Calculated properties

compound & space group & method & remark & formation energy [eV/atom] \\
\hline
RuWO5 & P4/nmm & DFT-PBEsol & - & -1.4 \\
Pb4Mg2Se4TeS & #38 & MACE-MPA-0 (machine-learned potential) & - & -0.7 \\
Zn5STe4 & #160 & vdW-DF-C09 & doubtful: it includes the strain energy of another functional's geometry & -0.3 \\
CuIn & #156 & DFT-PBE & - & 0.2 \\